Computed values

Q: What does RPBE+D4 give for interfacial Ti in the Ir(111)/two-layer graphene coincidence supercell (one solute per 0.83 nm² of interface, 13:16 surface-cell match, rotation angle 13.9°, graphene under -0.5% and -0.5% in-plane strain) (remark: not checked against measurements; an idealized interface, with no sites tried inside the graphene)?
A: The segregation energy at the preferred site with respect to the substitutional position in bulk Ir (negative = exothermic) is -0.52 eV.

Task: estimate the r2SCAN meta-GGA result for Ta segregated at the Σ9 (114)[1-10] symmetric tilt grain boundary in fcc Ir (solute swapped for an Ir atom 2.9 Å from the plane of the boundary, one per 1.25 nm² of boundary area) (remark: this method missed its lab check).
Answer: solute segregation energy, referenced to a substitutional site in bulk Ir (negative values favour segregation) -0.14 eV